baddeleyite-type HfO2, bromine dopant on an oxygen site, charge +2, spin 1/2, on the O site with 3 Hf at a mean 2.08 Å, about C1 symmetry, nucleus: O with 4 Hf at 2.17 to 2.28 Å, 4.89 Å from the atom with the most spin by hybrid DFT (HSE06) (remark: this charge is never the stable one) => ¹⁷O isotropic hyperfine coupling constant -7.17 MHz, anisotropic ¹⁷O hyperfine coupling constant b (A∥ = a + 2b) -4.22 MHz, eQV_zz/h at the ¹⁷O nucleus -0.68 MHz, quadrupolar asymmetry parameter η_Q 0.39, atomic spin population (Voronoi partitioning) 0.026 electrons, s contribution to the site's PAW-sphere spin magnetisation 0.001 electrons